Calculations on substitutional Tl on the Sn site (TlSn) in sodium tin bromide Na2SnBr4 (Cmmm) (1/4 substitution) with HSE06 hybrid DFT yield a calculated largest energy gap near the Fermi level of 2.027 eV, a calculated HOMO-LUMO gap of 0.662 eV, a total spin moment per cell of 1 μB and a maximum site-projected spin moment of 0.275 μB.
Calculations on Pd8Te7Cl (Cm) (near pair) with r2SCAN meta-GGA yield a near-Fermi-level density of states (DOS, window half-width ≈ 0.4 eV) of 0.504 states/eV per atom.
Calculations on GeSiN2O (Cc) with DFT (PBEsol) yield a calculated direct band gap of 3.742 eV.
Calculations on substitutional Ag on the Cu site (AgCu) in Pt-Cu compound Pt7Cu (Fm-3m) (1/4 substitution) with r2SCAN meta-GGA yield a near-Fermi-level density of states (DOS, window half-width ≈ 0.4 eV) of 1.114 states/eV per atom.